DFT results

CeVO4F in C2/m by r2SCAN+U => share of the heat-carrying phonons' scattering that is by four-phonon collisions at 300 K by the Boltzmann equation in r2SCAN+U 34.2 %
CaVO2 in Fd-3m, temperature: 300 by r2SCAN+U => share of the heat-carrying phonons' scattering that is by four-phonon collisions at 300 K by the Boltzmann equation in r2SCAN+U 3.7 %, free path beyond which half of the heat is carried at 300 K by the Boltzmann equation in r2SCAN+U 205.9 nm
wolframite-type GaTaO4 by r2SCAN+U => share of the heat-carrying phonons' scattering that is by four-phonon collisions at 300 K by the Boltzmann equation in r2SCAN+U 3.5 %, share of the lattice thermal conductivity in r2SCAN+U at 300 K that is left in grains of 50 nm 55.2 %
Cr2MoO6 in P42/mnm, temperature: 300 by r2SCAN+U => share of the heat-carrying phonons' scattering that is by four-phonon collisions at 300 K by the Boltzmann equation in r2SCAN+U 2.9 %, free path beyond which half of the heat is carried at 300 K by the Boltzmann equation in r2SCAN+U 74.5 nm, rise in the lattice thermal conductivity in r2SCAN+U at 300 K with one isotope of each element 2.9 %
triclinic NiV2O6 by r2SCAN+U+rVV10 => share of the heat-carrying phonons' scattering that is by four-phonon collisions at 300 K by the Boltzmann equation in r2SCAN+U 5.0 %, free path beyond which half of the heat is carried at 300 K by the Boltzmann equation in r2SCAN+U 38.7 nm
Ti2VO4 in C2/m, temperature: 300 by r2SCAN+U => share of the heat-carrying phonons' scattering that is by four-phonon collisions at 300 K by the Boltzmann equation in r2SCAN+U 3.3 %, free path beyond which half of the heat is carried at 300 K by the Boltzmann equation in r2SCAN+U 42.4 nm
Hg2W3O8 in P6_3mc by r2SCAN+U => share of the heat-carrying phonons' scattering that is by four-phonon collisions at 300 K by the Boltzmann equation in r2SCAN+U 11.8 %, rise in the lattice thermal conductivity in r2SCAN+U at 300 K with one isotope of each element 0.36 %
Ni3(AsO4)2 in Cmce by r2SCAN+U+rVV10 => share of the heat-carrying phonons' scattering that is by four-phonon collisions at 300 K by the Boltzmann equation in r2SCAN+U 3.0 %, free path beyond which half of the heat is carried at 300 K by the Boltzmann equation in r2SCAN+U 87.1 nm
double perovskite Ba2NiMoO6, temperature: 300 by r2SCAN+U => share of the heat-carrying phonons' scattering that is by four-phonon collisions at 300 K by the Boltzmann equation in r2SCAN+U 7.3 %, free path beyond which half of the heat is carried at 300 K by the Boltzmann equation in r2SCAN+U 31.8 nm
MnVSbO6 in P2_1/c, temperature: 300 by r2SCAN+U => share of the heat-carrying phonons' scattering that is by four-phonon collisions at 300 K by the Boltzmann equation in r2SCAN+U 3.0 %, free path beyond which half of the heat is carried at 300 K by the Boltzmann equation in r2SCAN+U 38.5 nm
monoclinic trirutile CrTa2O6, temperature: 300 by r2SCAN+U => share of the heat-carrying phonons' scattering that is by four-phonon collisions at 300 K by the Boltzmann equation in r2SCAN+U 9.0 %, free path beyond which half of the heat is carried at 300 K by the Boltzmann equation in r2SCAN+U 12.1 nm